crystal & method & remark & result \\
\hline
glassy germanium-antimony-tellurium-selenium (23 at.% Ge, 29 at.% Sb, 9 at.% Te and 39 at.% Se) & r2SCAN with HSE06's shift & a learned potential made the glass; this method failed a lab check: Tauc gap, between like materials & computed optical band gap E$_g$ from the Tauc plot 0.681 eV \\
glassy Al$_{21.3}$Si$_{9.9}$Y$_{6.8}$O$_{62}$ & a learned potential & - & density 3.211 g/cm^3; number density of atoms 78.87 atoms/nm³; average coordination number of the cations 4.68 \\
amorphous Sb30In10Se50Te10 & DFT (r2SCAN) & a learned potential made the glass & total dielectric constant (electronic + ionic) 28.4 \\
glassy AsSbSe$_2$ & DFT (r2SCAN) & a learned potential made the glass & total dielectric constant (electronic + ionic) 20.6 \\